First-principles data

formula, symmetry, method, formation energy [eV per atom]
CsSbSe2, P21/c, RPBE, -0.70